Simulation summary

B2Nb [#191], O bound to the B vacancy, nearest neighbors of O: 1 B
functional: r²SCAN+rVV10 on rescaled r²SCAN geometries
remark: not checked against measurements; the real crystal is probably full of vacancies, unlike this ideal one
interstitial O–vacancy binding energy without zero-point correction (positive = attractive): 1.03 eV
energy released when the vacancy captures an interstitial O atom (positive if exothermic, with r²SCAN zero-point correction): 1.08 eV